Computed values

According to optB88-vdW, CdZnHg2SeTe3 [Cm] has a highest zone-centre vibration of the computed cell of 184.5 cm⁻¹.
According to rVV10, ScSeCl [P63mc] has a highest zone-centre vibration of the computed cell of 317.2 cm⁻¹.
At the DFT-PBEsol level, MgTe [F-43m] shows a highest zone-centre vibration of the computed cell of 280.7 cm⁻¹.
At the DFT-r2SCAN level, InAs [Cmc21] shows a highest zone-centre vibration of the computed cell of 213.7 cm⁻¹.
According to DFT-HSE06, monoclinic Ca6SeTe2S3 [C2, No. 5] has a highest zone-centre vibration of the computed cell of 260.8 cm⁻¹ and an energy of mixing from Ca6SeTe5 and Ca6SeS5 in the C2/m structure of 47.38 meV/atom.
At the r2SCAN+D3(BJ) level, HfTiS2Se2 [P1] shows a highest zone-centre vibration of the computed cell of 333.2 cm⁻¹.
According to DFT-r2SCAN, tetragonal K2AsOF5 [I4mm, No. 107] has a highest zone-centre vibration of the computed cell of 875.6 cm⁻¹.
At the MACE-MPA-0 (machine-learned potential) level, monoclinic ordered Ba0.5Sr1.5ZnAsSb [Pm, No. 6] shows a highest zone-centre vibration of the computed cell of 243.4 cm⁻¹ and an energy of mixing from Ba2ZnAsSb and Sr2ZnAsSb in the P21/m structure of 4.992 meV/atom.
According to DFT-HSE06, orthorhombic LuScB4 [Pmmm, No. 47] (remark: doubtful) has a highest zone-centre vibration of the computed cell of 804.1 cm⁻¹.
At the DFT-HSE06 level, orthorhombic ordered Cd0.25Zn0.75Te0.25S0.25Se0.5 [Amm2, No. 38] shows a highest zone-centre vibration of the computed cell of 256.1 cm⁻¹ and an energy of mixing from CdZn3S2Se2 and CdZn3Te2Se2 in the Amm2 structure of 51.96 meV/atom.
At the DFT-r2SCAN level, monoclinic Mg2ZrSO3 [Cm, No. 8] shows a highest zone-centre vibration of the computed cell of 675.4 cm⁻¹ and an energy of mixing from Mg2ZrO4 and Mg2ZrS4 in the C2/m structure of 62.24 meV/atom.
According to DFT-r2SCAN, monoclinic Rb2HOCl [P2_1/m, No. 11] has a highest zone-centre vibration of the computed cell of 3772 cm⁻¹.
According to DFT-r2SCAN, CsRbK2S2 [P4mm] has a highest zone-centre vibration of the computed cell of 192.8 cm⁻¹.
At the DFT-r2SCAN level, monoclinic MgVO2 [C2/m, No. 12] (under uniaxial strain of -1% in the [100] direction) shows a highest zone-centre vibration of the computed cell of 579.4 cm⁻¹, a largest spin moment on one atom of 2.263 μB, an energy relative to the unstrained cell of 0.792 meV/atom and a uniaxial stress, positive in tension of -2.668 GPa.
At the DFT-r2SCAN level, monoclinic NaSr2AcTe2Se2 [P2/m, No. 10] shows a highest zone-centre vibration of the computed cell of 174.5 cm⁻¹ and an energy of mixing from NaSr2AcTe4 and NaSr2AcSe4 in the P2/m structure of 10.02 meV/atom.
At the r2SCAN+D3(BJ) level, tetragonal ordered NaCaAs0.5P0.5 [P-4m2, No. 115] shows a highest zone-centre vibration of the computed cell of 259.3 cm⁻¹.
According to DFT-r2SCAN, monoclinic ordered Ge0.25Si0.75 [P2/m, No. 10] has a highest zone-centre vibration of the computed cell of 503.2 cm⁻¹.
At the DFT-r2SCAN level, rhombohedral Ba2InRh3O8 [R3m, No. 160] shows a highest zone-centre vibration of the computed cell of 586.4 cm⁻¹.
According to DFT-HSE06, cubic IrPS [P2_13, No. 198] has a highest zone-centre vibration of the computed cell of 493.3 cm⁻¹.
At the DFT-PBEsol level, orthorhombic Sr2Mg4Bi3Sb [Amm2, No. 38] shows a highest zone-centre vibration of the computed cell of 283.6 cm⁻¹ and an energy of mixing from SrMg2Bi2 and SrMg2Sb2 in the I4/mmm structure of 0.931 meV/atom.
According to DFT-PBEsol, orthorhombic Mg2SnO4 [Pbam, No. 55] has a highest zone-centre vibration of the computed cell of 675.4 cm⁻¹.
According to PBE0, cubic Cs2KLaI6 [Fm-3m, No. 225] has a highest zone-centre vibration of the computed cell of 141.2 cm⁻¹.
At the DFT-PBEsol level, MgIn2Se4 [Fd-3m] shows a highest zone-centre vibration of the computed cell of 255.5 cm⁻¹.
At the MACE-MPA-0 (machine-learned potential) level, monoclinic NiPtAu2 [P2/m, No. 10] shows a highest zone-centre vibration of the computed cell of 190.7 cm⁻¹ and an energy of mixing from PtAu and NiAu in the R-3m structure of -11.21 meV/atom.
At the rVV10 level, trigonal ordered In0.5Al0.5Se0.5S0.5 [P3m1, No. 156] shows a highest zone-centre vibration of the computed cell of 366.9 cm⁻¹.
According to DFT-r2SCAN, orthorhombic Sc4S3O4 [Amm2, No. 38] has a highest zone-centre vibration of the computed cell of 601.1 cm⁻¹.
According to DFT-HSE06, RbFeTe2 [C2/c] has a highest zone-centre vibration of the computed cell of 246.2 cm⁻¹ and a largest spin moment on one atom of 3.700 μB.
According to DFT-PBEsol, Zn8Sn3GeO16 [Cm] has a highest zone-centre vibration of the computed cell of 699.6 cm⁻¹ and an energy of mixing from Zn2GeO4 and Zn2SnO4 in the Imma structure of 0.961 meV/atom.
According to DFT-PBEsol, cubic NaSr2O6I [Fm-3m, No. 225] has a highest zone-centre vibration of the computed cell of 758.7 cm⁻¹.
According to PET-OMAD-S (machine-learned potential), rhombohedral AgF3 [R-3c, No. 167] has a highest zone-centre vibration of the computed cell of 542.0 cm⁻¹.
According to DFT-PBEsol, BaAl2B2O7 [R32] has a highest zone-centre vibration of the computed cell of 1276 cm⁻¹.
According to PET-OMat-S (machine-learned potential), monoclinic NaTlFe2S4 [Cm, No. 8] (remark: not the ground state) has a highest zone-centre vibration of the computed cell of 426.9 cm⁻¹.